When Gd<sub>15</sub>TiO<sub>24</sub> (C2) is calculated with DFT-HSE06, the theoretical bandgap energy is 2.3 eV. When CoPt<sub>2</sub>Zn (I4/mmm) is calculated with DFT-r2SCAN, the theoretical bandgap energy is 0.0 eV.